{"compound": "SnSi3O8", "space_group": "C2/m", "method": "MACE-MPA-0 (machine-learned potential)", "ΔEf [eV per atom]": -2.45}
{"compound": "In2Ga2P3As", "space_group": "Pmm2", "method": "PBE", "remark": "doubtful: it includes the strain energy of another functional's geometry", "ΔEf [eV per atom]": -0.29}
{"compound": "InAlTe2", "space_group": "R-3m", "method": "PBE", "ΔEf [eV per atom]": -0.30}
{"compound": "anti-Ruddlesden-Popper Sr4P2O", "method": "SevenNet-l3i5 (machine-learned potential)", "ΔEf [eV per atom]": -1.55}
{"compound": "rock-salt rubidium chloride", "method": "PET-OMAD-S (machine-learned potential)", "ΔEf [eV per atom]": -1.98, "measured": "formation enthalpy -2.231 eV/atom (298 K)"}
{"compound": "Ti3Pt", "space_group": "Pm-3n", "method": "SevenNet-l3i5 (machine-learned potential)", "ΔEf [eV per atom]": -0.69}
{"compound": "Cu2PF", "space_group": "P-4m2", "method": "PBEsol", "ΔEf [eV per atom]": -0.44}
{"compound": "EuNi3Ga2", "space_group": "P6/mmm", "method": "PBE+U", "ΔEf [eV per atom]": -0.41}
{"compound": "Ta2WGe3", "space_group": "Cmcm", "method": "PET-OMat-S (machine-learned potential)", "ΔEf [eV per atom]": 0.32}
{"compound": "Ag5CuBi2", "space_group": "Pm", "method": "PBE+D3(BJ)", "ΔEf [eV per atom]": 0.10}
{"compound": "Sb4S3Te3", "space_group": "C2/m", "method": "PBE+D3(BJ)", "ΔEf [eV per atom]": -0.18}
{"compound": "SnGeO4", "space_group": "Cmmm", "method": "TPSS", "ΔEf [eV per atom]": -1.71}
{"compound": "HfFeCo3Ni3", "space_group": "P4mm", "method": "PBE", "ΔEf [eV per atom]": -0.18}
{"compound": "bismuth orthophosphate (BiPO4)", "space_group": "Cmcm", "method": "PBEsol", "ΔEf [eV per atom]": -2.01, "measured": "BiPO4 (monoclinic, P21/c): formation enthalpy -1173 kJ/mol"}
{"compound": "Au5Ga", "space_group": "R32", "method": "MACE-MPA-0 (machine-learned potential)", "ΔEf [eV per atom]": -0.05}
{"compound": "Pb2Sn2S3Se", "space_group": "R3m", "method": "LDA", "ΔEf [eV per atom]": -0.52}